Calculated properties

r²SCAN predicts that SrBiO₃ (space group R3̄, rhombohedral) has a Bi–O nearest-neighbor distance of 2.12 Å and a Sr–O nearest-neighbor distance of 2.49 Å.

r²SCAN + spin-orbit coupling gives NaYP₂S₆ (space group P1̄, triclinic) a spin-splitting energy ΔE (VB) of 0.00 meV, an α (VB spin splitting) of 0.00 eV Å, a conduction band spin-splitting energy of 0.00 meV and a linear spin-splitting coefficient of the conduction band of 0.00 eV Å.